Computed values

Cu1 Hg1 I4 Li1 (No. 16)
functional: PBE0
calculated bandgap energy: 2.1 eV

C1 Ca1 O3 (No. 62)
functional: HSE06@PBE
calculated bandgap energy: 7.0 eV